Calculated properties

ordered In<sub>0.5</sub>Ga<sub>0.5</sub>P (P3m1, #156), [0001] axis strained uniaxially by +2%
functional: PBEsol
energy difference ΔE with respect to the unstrained lattice: 3.765 meV atom⁻¹
stress along the uniaxial loading direction (positive for tension): 2.832 GPa

TiNbHf<sub>2</sub>O<sub>8</sub> (P-42m, #111), ε<sub>biax</sub> = +1.5% in the (001) plane
functional: SevenNet-0 (machine-learned potential)
energy difference ΔE with respect to the unstrained lattice: 5.631 meV atom⁻¹
mean in-plane stress (negative in compression): 5.470 GPa

InAgNi<sub>2</sub> (P-6m2, #187), ε<sub>biax</sub> = +3% in the (0001) plane
functional: MACE-MPA-0 (machine-learned potential)
energy difference ΔE with respect to the unstrained lattice: 11.90 meV atom⁻¹
mean in-plane stress (negative in compression): 3.607 GPa

BaSrHf2O6 (P4/mmm), +2% biaxial strain in the (100) plane
functional: SevenNet-0 (machine-learned potential)
energy difference ΔE with respect to the unstrained lattice: 11.95 meV atom⁻¹
mean in-plane stress (negative in compression): 6.130 GPa